At the r²SCAN level, an O vacancy near the amorphous Al2O3/β-Ga2O3(-201) interface (mixed Al/Ga coordination (2 Al, 2 Ga), 0.7 Å inside a-Al2O3 from interface 2) (remark: one site in one model; shallow levels aren't counted; a lower structure may be missing) shows a stable charge with the Fermi level at the VBM of β-Ga2O3 of 2 e and a stable charge with the Fermi level at the CBM of β-Ga2O3 of 0.00 e.